Simulation summary

| Crystal | Case | Theory | Remark | log10 of the uptake selectivity for W(110) over SiO2 (ratio of rates) at 150 °C | log10 of the uptake selectivity for W(110) over SiO2 (ratio of rates) at 250 °C |
|---|---|---|---|---|---|
| bare tungsten(110) versus amorphous SiO2, OH coverage 4.1 nm⁻² | initial uptake of HfCl4 after the inhibitor CF3COOH (100 Pa; a full layer wherever it stays), precursor supplied at 10 Pa | transition-state theory on r²SCAN+rVV10 (no better than guessing on published processes) | this method missed its lab check on sticking probabilities; first steps on ideal surfaces, not a film's selectivity; one patch of a glass that a learned potential made; the slab has a lower form; this approach missed its lab check on selectivity; uptake on W(110) is rough | 0.0 | -1.0 |